{"compound": "AlAs", "system": "tantalum replacing aluminum, charge +2", "method": "r2SCAN meta-GGA", "Ta off-site displacement Δr [Å]": 0.01}